Computed values

first intermediate in the aqueous cleavage of the Si-O bond of Si(CH3)(OH)2-OH (a cluster model of a low-k organosilicate) by HF2⁻, 3 further explicit waters, etchant at 1 mol/L, associative path; at this point: adduct
functional: B3LYP-D4/C-PCM
Si(central)–O(leaving) bond length: 1.791 Å
new-bond length d(Si–F): 1.781 Å
∠(new bond, bond to LG): 176 deg

second transition state in the aqueous cleavage of the Si-O bond of Si(CH3)(OH)2-OSiH3 (a cluster model of a low-k organosilicate) by water (helped by ethylenediamine), 3 further explicit waters, etchant at 1 mol/L, associative path; at this point: Si-O breaks
functional: B3LYP-D4/C-PCM
Si(central)–O(leaving) bond length: 2.253 Å
abs(ν_imag): 163 1/cm

the second transition state in the aqueous cleavage of the Si-O bond of Si(OSiH3)F2-OSiH3 (a cluster model of SiO2) by H3PO4, 3 further explicit waters, etchant at 1 mol/L, associative path; at this point: 2 H transfers
functional: B3LYP-D4/C-PCM
Si(central)–O(leaving) bond length: 1.800 Å
abs(ν_imag): 547 1/cm

the third transition state in the aqueous cleavage of the Si-O bond of SiF3-OAs(OH)2 (a cluster model of arsenic-doped oxide) by OH⁻, 3 further explicit waters, etchant at 1 mol/L, associative path; at this point: 3 H transfers
functional: B3LYP-D4/C-PCM
Si(central)–O(leaving) bond length: 1.821 Å
abs(ν_imag): 666 1/cm

intermediate in the aqueous cleavage of the Si-O bond of Si(C(CH3)3)(OH)2-OSiH3 (a cluster model of a low-k film or a silane's monolayer) by F⁻, 3 further explicit waters, etchant at 1 mol/L, associative path; at this point: adduct
functional: B3LYP-D4/C-PCM
Si(central)–O(leaving) bond length: 1.767 Å
new-bond length d(Si–F): 1.785 Å
∠(new bond, bond to LG): 170 deg

first intermediate in the aqueous cleavage of the Si-O bond of Si(OH)3-OHf(OH)3 (a cluster model of a silicate of Hf) by HF with H3O⁺, 3 further explicit waters, etchant at 1 mol/L, its parts already together, associative path; at this point: adduct
functional: B3LYP-D4/C-PCM
Si(central)–O(leaving) bond length: 1.654 Å
new-bond length d(Si–F): 1.795 Å
∠(new bond, bond to LG): 89 deg

first transition state in the aqueous cleavage of the Si-O bond of Si(OH)2-O in the ring Si(OH)2O(SiH2O)2 (a cluster model of strained SiO2) by F⁻, 3 further explicit waters, etchant at 1 mol/L, associative path; at this point: Si-F forms
functional: B3LYP-D4/C-PCM
Si(central)–O(leaving) bond length: 1.647 Å
abs(ν_imag): 151 1/cm
Si···F distance for the bond being formed: 2.239 Å
entering group–reaction centre–leaving group angle: 81 deg

second transition state in the aqueous cleavage of the Si-O bond of Si(NH2)3-OSiH3 (a cluster model of silicon oxynitride) by acid hydrolysis with H3O⁺, 3 further explicit waters, etchant at 1 mol/L, associative path; at this point: 3 H transfers
functional: B3LYP-D4/C-PCM
Si(central)–O(leaving) bond length: 1.670 Å
abs(ν_imag): 196 1/cm

first transition state in the aqueous cleavage of the Si-O bond of Si(OH)3-OGe(OH)3 (a cluster model of SiGe's oxide) by HF2⁻, 3 further explicit waters, etchant at 1 mol/L, associative path; at this point: Si-F forms and H transfer
functional: B3LYP-D4/C-PCM
Si(central)–O(leaving) bond length: 1.641 Å
abs(ν_imag): 195 1/cm
Si···F distance for the bond being formed: 2.211 Å
entering group–reaction centre–leaving group angle: 85 deg

third transition state in the aqueous cleavage of the Si-O bond of Si(OH)3-OSiH3 (a cluster model of SiO2) by H3PO4 with H3O⁺, 3 further explicit waters, etchant at 1 mol/L, its parts already together, associative path; at this point: Si-O breaks and H transfer
functional: B3LYP-D4/C-PCM
Si(central)–O(leaving) bond length: 2.110 Å
abs(ν_imag): 241 1/cm

second transition state in the aqueous cleavage of the Si-O bond of SiF3-OB(OH)3⁻ (a cluster model of borosilicate glass) by acid hydrolysis with H3O⁺, 3 further explicit waters, etchant at 1 mol/L, associative path; at this point: H transfer
functional: B3LYP-D4/C-PCM
Si(central)–O(leaving) bond length: 1.624 Å
abs(ν_imag): 586 1/cm

third transition state in the aqueous cleavage of the Si-O bond of SiF3-OSi(CH3)3 (a cluster model of a silylated oxide or low-k film) by water, 3 further explicit waters, in pure water, associative path; at this point: H transfer
functional: B3LYP-D4/C-PCM
Si(central)–O(leaving) bond length: 1.777 Å
abs(ν_imag): 529 1/cm

first intermediate in the aqueous cleavage of the Si-O bond of Si(OH)3-OTi(OH)3 (a cluster model of a silicate of Ti) by HF with H3O⁺, 3 further explicit waters, etchant at 1 mol/L, its parts already together, associative path; at this point: adduct
functional: B3LYP-D4/C-PCM
Si(central)–O(leaving) bond length: 1.756 Å
new-bond length d(Si–F): 1.721 Å
∠(new bond, bond to LG): 179 deg

first activated complex formed as HF splits the silicon–oxygen bond of Si(OH)3-OSiH3 (a cluster mimicking SiO2) in aqueous solution, 3 further explicit waters, etchant at 1 mol/L, associative path; at this point: Si-F forms and 2 H transfers
functional: B3LYP-D4/C-PCM
Si(central)–O(leaving) bond length: 1.674 Å
abs(ν_imag): 139 1/cm
Si···F distance for the bond being formed: 2.078 Å
entering group–reaction centre–leaving group angle: 179 deg

intermediate of the Si(OH)3-OSiF3 + H3PO4 reaction (SiO2 cluster model, Si–O cleavage, in water), 3 further explicit waters, etchant at 1 mol/L, associative path; at this point: adduct
functional: B3LYP-D4/C-PCM
Si(central)–O(leaving) bond length: 1.778 Å

second intermediate in the aqueous cleavage of the Si-O bond of Si(OSiH3)2F-OSiH3 (a cluster model of SiO2) by water (helped by H2PO4⁻), 3 further explicit waters, etchant at 1 mol/L, associative path; at this point: adduct
functional: B3LYP-D4/C-PCM
Si(central)–O(leaving) bond length: 1.795 Å

transition state of the gas-phase reaction Al(CH3CH(CH3)O)(CH3)2 + cyclo[OSiH2OSiH2OSiH2OSiH2] → Al(OSiH2OSiH2OSiH2OSiH2OCH(CH3)2)(CH3)2, singlet path, step 2 of 2; second reactant: a molecular model of a siloxane ring of four Si; surface modeled: silica
functional: ωB97X-D3(BJ)
distance between the Si and O atoms that become bonded in the reaction: 1.83 Å
Si–O Mayer BO (bond made in the reaction): 0.71

first intermediate in the aqueous cleavage of the Si-O bond of Si(OH)3-OGe(OH)3 (a cluster model of SiGe's oxide) by water, 3 further explicit waters, in pure water, associative path; at this point: adduct
functional: B3LYP-D4/C-PCM
Si(central)–O(leaving) bond length: 1.651 Å

the intermediate in the aqueous cleavage of the Si-O bond of Si(CH3)3-OSi(CH3)3 by OH⁻, 3 further explicit waters, etchant at 1 mol/L, associative path; at this point: adduct
functional: B3LYP-D4/C-PCM
Si(central)–O(leaving) bond length: 1.841 Å

the first intermediate in the aqueous cleavage of the Si-O bond of Si(OH)2F-OSiH3 (a cluster model of SiO2) by water, 3 further explicit waters, in pure water, associative path; at this point: adduct
functional: B3LYP-D4/C-PCM
Si(central)–O(leaving) bond length: 1.654 Å

first intermediate in the aqueous cleavage of the Si-O bond of SiF-O at a corner of the cage Si4O6, whose other corners bear H (a cluster model of SiO2) by HF2⁻, 3 further explicit waters, etchant at 1 mol/L, associative path; at this point: adduct
functional: B3LYP-D4/C-PCM
Si(central)–O(leaving) bond length: 1.810 Å

second transition state in the aqueous cleavage of the Si-O bond of Si(OH)3-OPO(OH)2 (a cluster model of phosphosilicate glass) by HF, 3 further explicit waters, etchant at 1 mol/L, associative path; at this point: Si-O breaks
functional: B3LYP-D4/C-PCM
Si(central)–O(leaving) bond length: 2.303 Å
abs(ν_imag): 133 1/cm

first transition state in SiO2 hydrolysis in liquid water, modeled as Si-O bond breaking in the Si(OSiH3)2F-OSiH3 cluster, 3 further explicit waters, in pure water, associative path; at this point: Si-O forms
functional: B3LYP-D4/C-PCM
Si(central)–O(leaving) bond length: 1.633 Å
abs(ν_imag): 120 1/cm
Si···O distance for the bond being formed: 2.320 Å
entering group–reaction centre–leaving group angle: 81 deg

intermediate in the aqueous cleavage of the Si-O bond of Si(NHSiH3)(OSiH3)(OH)-OSiH3 (a cluster model of silicon oxynitride) by F⁻, 3 further explicit waters, etchant at 1 mol/L, associative path; at this point: adduct
functional: B3LYP-D4/C-PCM
Si(central)–O(leaving) bond length: 1.781 Å
new-bond length d(Si–F): 1.735 Å
∠(new bond, bond to LG): 178 deg

fourth transition state in the aqueous cleavage of the Si-O bond of SiF3-OSiH3 (a cluster model of SiO2) by NH2O⁻, 3 further explicit waters, etchant at 1 mol/L, associative path; at this point: Si-O forms
functional: B3LYP-D4/C-PCM
Si(central)–O(leaving) bond length: 1.705 Å
abs(ν_imag): 105 1/cm
Si···O distance for the bond being formed: 2.698 Å
entering group–reaction centre–leaving group angle: 76 deg

the second transition state in the aqueous cleavage of the Si-O bond of Si(OSi(OH)3)F2-OSi(OH)3 (a cluster model of SiO2) by OH⁻, 3 further explicit waters, etchant at 1 mol/L, associative path; at this point: Si-O breaks
functional: B3LYP-D4/C-PCM
Si(central)–O(leaving) bond length: 2.338 Å
abs(ν_imag): 137 1/cm

the intermediate in the aqueous cleavage of the Si-O bond of Si(OSiH3)2(OCH3)-OSiH3 (a cluster model of SiO2) by HF2⁻, 3 further explicit waters, etchant at 1 mol/L, associative path; at this point: adduct
functional: B3LYP-D4/C-PCM
Si(central)–O(leaving) bond length: 1.673 Å
new-bond length d(Si–F): 1.757 Å
∠(new bond, bond to LG): 89 deg

the first transition state in the aqueous cleavage of the Si-O bond of Si(NHSiH3)2(OH)-OSiH3 (a cluster model of silicon oxynitride) by HF, 3 further explicit waters, etchant at 1 mol/L, associative path; at this point: Si-F forms and 2 H transfers
functional: B3LYP-D4/C-PCM
Si(central)–O(leaving) bond length: 1.687 Å
abs(ν_imag): 162 1/cm
Si···F distance for the bond being formed: 2.193 Å
entering group–reaction centre–leaving group angle: 179 deg

the first intermediate in the aqueous cleavage of the Si-O bond of Si(OH)F2-OH by H3PO4, 3 further explicit waters, etchant at 1 mol/L, associative path; at this point: adduct
functional: B3LYP-D4/C-PCM
Si(central)–O(leaving) bond length: 1.670 Å

intermediate (INT) along the aqueous-phase pathway for Si–O bond breaking by the HF2⁻ anion in the Si(OH)F2-OSiH3 cluster model of SiO2, no further explicit waters, etchant at 1 mol/L, associative path; at this point: adduct
functional: B3LYP-D4/C-PCM
Si(central)–O(leaving) bond length: 1.656 Å

fourth transition state in the aqueous cleavage of the Si-O bond of SiF3-OSi(NH2)3 (a cluster model of silicon oxynitride) by water, 3 further explicit waters, in pure water, associative path; at this point: Si-O breaks
functional: B3LYP-D4/C-PCM
Si(central)–O(leaving) bond length: 2.437 Å
abs(ν_imag): 37 1/cm

pre-reaction adduct for gas-phase formation of Si(CH3)3(OSiH3) and CH3OH from Si(CH3)3(OCH3) and SiH3OH, singlet; second reactant: a molecular model of a lone silanol, in its smallest model; surface modeled: silica
functional: ωB97X-D3(BJ)
Si–O distance (bond broken in the reaction): 1.68 Å
Mayer bond order of the Si–O bond broken in the reaction: 0.99
H–O distance (bond broken in the reaction): 0.98 Å
Mayer bond order of the H–O bond broken in the reaction: 0.92
distance between the Si and O atoms that become bonded in the reaction: 3.83 Å
Si–O Mayer BO (bond made in the reaction): 0.00